| Crystal | Symmetry | Case | Functional | Remark | Top optical phonon [cm-1] |
|---|---|---|---|---|---|
| YTi₂N₃ | I4/mmm | lattice fixed to that of YZr₂N₃ | PET-MAD-S 1.6 (machine-learned potential) | without LO-TO splitting | 559 |